Within r2SCAN+rVV10, the reaction Si4H10(g) → Si2H5* + Si2H5* (dissociative adsorption) at two neighbouring rebonded atoms at a step's foot (bare Si and bare Si) on Si(001)-(2×1):H surface with SB steps of the rebonded type, bare only at the reaction site (in-plane supercell area 4.73 nm²) (remark: this method missed its lab check on barriers; a barrierless path may exist; a lower path may exist) is found to have an activation energy from the adsorbed state of 0.32 eV, a ΔETS with reactants at infinite separation as reference of -0.37 eV, an activation energy of the reverse reaction of 2.43 eV and an Ea,overall (largest energy increase from any state to a later one) of 0.32 eV. Within optB88-vdW//r2SCAN+rVV10, the reaction O-H* + SiH2I2 → O-SiHI2* + H2 on SiOCH, modeled as methylated amorphous SiO₂ with 2.8 Si-CH₃ and 1.4 OH per nm² (in-plane cell area 1.45 nm²) (remark: r2SCAN+rVV10 missed its lab check on barriers; one patch of a glass that a learned potential made; the slab may have a lower form) is found to have an activation barrier from the adsorbed state of 1.59 eV and a ΔE‡ relative to the separated reactants of 0.81 eV. Within rev-vdW-DF2//r2SCAN+rVV10, the reaction AsH3 → AsH2* + H* on clean p(2×2)-reconstructed Si₀.₅Ge₀.₅(100) surface with asymmetric dimers (in-plane cell area 1.22 nm²) (remark: r2SCAN+rVV10 missed its lab check on barriers; a lower path may exist; one random arrangement of the alloy) is found to have an activation barrier from the adsorbed state of 0.32 eV and a ΔE‡ relative to the separated reactants of -0.45 eV.